We ran DLPNO-CCSD(T)/CBS//B3LYP-D4 plus ωB97M-V/SMD solvation on F⁻ attack on the Si-Si bond of SiH3-SiH3 in aqueous solution (silicon cluster model) (extra explicit waters: 6, etchant: 1 M, mechanism: associative) (remark: this method missed its lab check; no saddle was found, so a constrained structure stands in for it) and found that its Gibbs energy of the second transition state relative to the separated reactants (Si-Si breaks, 25 °C) is 86.1 kJ/mol and its Gibbs energy of the third transition state relative to the separated reactants (Si-O forms, 25 °C) is 86.1 kJ/mol. When hydrolytic cleavage of the indium–phosphorus bond of the InP model compound In(OH)2(H2O)-PH2 by H2O in an aqueous medium (extra explicit H2O: 6, medium: pure water, reaction: hydrolysis) is calculated with ωB97M-V/C-PCM//B3LYP-D4 (remark: this method missed its lab check; in ωB97M-V/SMD it lies below a neighboring minimum, so is no barrier from that side; includes the metal's uptake of water; the metal may hold too few waters), the Gibbs energy of the second transition state relative to the separated reactants (In-P breaks, 25 °C) is 2.1 kJ/mol. When the cleavage of the Si–Si bond in the Si cluster model SiH2(SiH3)-SiH3 by aqueous HF2⁻ (no additional explicit H2O molecules, 1 mol/L etchant, associative route) is calculated with DLPNO-CCSD(T)/CBS//B3LYP-D4 plus ωB97M-V/SMD solvation (remark: this method missed its lab check; in ωB97M-V/SMD it lies below a neighboring minimum, so is no barrier from that side; with so few waters the separated reactants lie too high, so the etchant seems too reactive), the Gibbs energy of the second transition state relative to the separated reactants (Si-Si breaks, 25 °C) is 78.7 kJ/mol and the Gibbs energy of the third transition state relative to the separated reactants (H transfer, 25 °C) is 81.8 kJ/mol. When the reaction of the F⁻ anion with Si(OSiH3)F2–OSiH3 (model compound for SiO2) that cleaves the Si–O linkage in water (etchant 1 mol dm⁻³, 1 additional explicit solvent water, associative mechanism) is calculated with DLPNO-CCSD(T)/CBS//B3LYP-D4 plus ωB97M-V/SMD solvation (remark: this method missed its lab check; in ωB97M-V/SMD it lies below a neighboring minimum, so is no barrier from that side; with so few waters the separated reactants lie too high, so the etchant seems too reactive), the Gibbs energy of the second transition state relative to the separated reactants (Si-O forms, 25 °C) is -20.1 kJ/mol. We ran r2SCAN-D4/SMD//B3LYP-D4 on HF2⁻ attack on a TaO(OH)2-OTaO(OH)2 cluster representing Ta2O5 with Ta–O bond rupture in aqueous medium (1 M etchant, no further explicit water, pathway beginning with the metal binding the incoming group) (remark: this method missed its lab check; in ωB97M-V/SMD it lies below a neighboring minimum, so is no barrier from that side; includes the metal's uptake of water; the metal may hold too few waters; with so few waters the separated reactants lie too high, so the etchant seems too reactive; forms with a further bridge, which can be much lower, were left out) and found that its Gibbs energy of the second transition state relative to the separated reactants (Ta-F forms and H transfer, 25 °C) is -54.8 kJ/mol. We ran ωB97M-V/C-PCM//B3LYP-D4 on the aqueous cleavage of the Sn-O bond of Sn(CH3)2(OH)-OSn(OH)2CH3 (a cluster model of a tin-oxo resist) by HCl (3 further explicit waters, etchant at 1 mol/L, its parts already together, a path on which the metal first binds the new group) (remark: this method missed its lab check; no saddle was found, so a constrained structure stands in for it; includes the metal's uptake of water; the metal may hold too few waters; forms with a further bridge, which can be much lower, were left out) and found that its Gibbs energy of the second transition state relative to the separated reactants (Sn-O breaks, 25 °C) is -41.0 kJ/mol. When the Zr-O bond-breaking reaction in wet etching of Zr silicate by aqueous HCl (cluster model ZrF3-OSi(OH)3) (1 M pre-complexed etchant, +3 explicit H2O, new metal-ligand bond forms first) is calculated with LC-ωPBE-D3(BJ)/SMD//B3LYP-D4 (remark: this method missed its lab check; in ωB97M-V/SMD it lies below a neighboring minimum, so is no barrier from that side; includes the metal's uptake of water; the metal may hold too few waters; forms with a further bridge, which can be much lower, were left out), the Gibbs energy of the second transition state relative to the separated reactants (H transfer, 25 °C) is -62.5 kJ/mol. We ran LC-ωPBE-D3(BJ)/SMD//B3LYP-D4 on Zr–N bond cleavage in ZrF3-NHZr(OH)3 (a cluster model of an oxidized zirconium nitride surface) by HF2⁻ in aqueous solution (pathway with the entering group first bound to the metal, at 1 M etchant with 3 more explicit waters) (remark: this method missed its lab check; includes the metal's uptake of water; the metal may hold too few waters; forms with a further bridge, which can be much lower, were left out) and found that its Gibbs energy of the second transition state relative to the separated reactants (Zr-F forms, 25 °C) is -181.7 kJ/mol and its Gibbs energy of the third transition state relative to the separated reactants (Zr-N breaks, 25 °C) is -174.5 kJ/mol. We ran ωB97M-V/C-PCM//B3LYP-D4 on Ge–N bond cleavage in GeF3-NHGe(OH)3 (a cluster model of an oxidized germanium nitride surface) by HF2⁻ in aqueous solution (extra explicit waters: 3, etchant: 1 M, mechanism: associative) (remark: this method missed its lab check; in ωB97M-V/SMD it lies below a neighboring minimum, so is no barrier from that side) and found that its Gibbs energy of the second transition state relative to the separated reactants (3 H transfers, 25 °C) is -26.5 kJ/mol. When the aqueous cleavage of the Si-Si bond of Si(OH)3-Si(GeH3)3 (a cluster model of SiGe) by OH⁻ (3 further explicit waters, etchant at 1 mol/L, associative path) is calculated with ωB97M-V/SMD//B3LYP-D4 (remark: this method missed its lab check; in ωB97M-V/SMD it lies below a neighboring minimum, so is no barrier from that side), the Gibbs energy of the second transition state relative to the separated reactants (Si-Si breaks, 25 °C) is 3.8 kJ/mol.